Calculated properties

amorphous Ga2O3, Ga atom (bonded to 4 O; 3.76 Å from the defect) at an O vacancy holding two H (charge +2; as one H on metal and a hydroxyl; the missing O was bonded to 3 Ga; nearest metals Ga at 1.7 Å, Ga at 2.1 Å, Ga at 2.9 Å, Ga at 3.3 Å and Ga at 3.4 Å) | DFT (r2SCAN) (remark: not checked against measurements; a learned potential made the glass; without the cell's charged background, about 0.2 eV higher per unit of positive charge; with the core hole its sign may differ) | Ga 1s binding energy shift in the initial-state approximation, relative to the Ga mean in the pristine film 0.31 eV | initial-state chemical shift of the Ga 1s XPS binding energy from the same atom's defect-free value 0.24 eV
amorphous Ga-Zn-O with Ga:Zn = 1:2, Ga atom (bonded to 4 O; 3.00 Å from the defect) at an O vacancy (charge 0; the missing O was bonded to 1 Ga and 3 Zn; nearest metals Zn at 1.7 Å, Zn at 1.8 Å, Zn at 1.9 Å, Ga at 3.0 Å and Zn at 3.2 Å) | DFT (r2SCAN) (remark: not checked against measurements; a learned potential made the glass; includes a lasting rearrangement of the glass; with the core hole its sign may differ) | Ga 1s binding energy shift in the initial-state approximation, relative to the Ga mean in the pristine film 0.31 eV | initial-state chemical shift of the Ga 1s XPS binding energy from the same atom's defect-free value -0.14 eV
amorphous Ga-Zn-O with Ga:Zn = 1:1, Ga atom (bonded to 4 O; 3.81 Å from the defect) at an O vacancy holding one H (charge -1; as H on metal; the missing O was bonded to 1 Ga and 3 Zn; nearest metals Zn at 1.7 Å, Ga at 1.7 Å, Zn at 1.8 Å, Zn at 2.1 Å and Zn at 3.7 Å) | DFT (r2SCAN) (remark: not checked against measurements; a learned potential made the glass; it may ionize in a larger cell; metals trap two of the electrons; without the cell's charged background, about 0.2 eV higher per unit of positive charge; with the core hole its sign may differ) | Ga 1s binding energy shift in the initial-state approximation, relative to the Ga mean in the pristine film -0.27 eV | initial-state chemical shift of the Ga 1s XPS binding energy from the same atom's defect-free value 0.01 eV
amorphous 1:4:1 indium-gallium-zinc oxide, Ga atom (bonded to 5 O; to 4 O without the defect; 2.34 Å from the defect) at interstitial H (charge +1; as a hydroxyl; nearest metals Ga at 2.3 Å, Ga at 2.4 Å, Ga at 2.7 Å, Ga at 3.0 Å and Ga at 3.0 Å) | DFT (r2SCAN) (remark: not checked against measurements; a learned potential made the glass; without the cell's charged background, about 0.2 eV higher per unit of positive charge; with the core hole its sign may differ) | Ga 1s binding energy shift in the initial-state approximation, relative to the Ga mean in the pristine film 0.26 eV | initial-state chemical shift of the Ga 1s XPS binding energy from the same atom's defect-free value 0.19 eV
amorphous In-Ga-Zn oxide (In:Ga:Zn = 2:3:1), Ga atom (bonded to 5 O; 3.50 Å from the defect) at interstitial H (charge -1; as H on metal; nearest metals Ga at 1.6 Å, In at 1.9 Å, Ga at 2.9 Å, In at 3.3 Å and Ga at 3.4 Å) | DFT (r2SCAN) (remark: not checked against measurements; a learned potential made the glass; usually not the lowest form at this charge; includes a lasting rearrangement of the glass; without the cell's charged background, about 0.2 eV higher per unit of positive charge; with the core hole its sign may differ) | Ga 1s binding energy shift in the initial-state approximation, relative to the Ga mean in the pristine film -0.34 eV | initial-state chemical shift of the Ga 1s XPS binding energy from the same atom's defect-free value 0.06 eV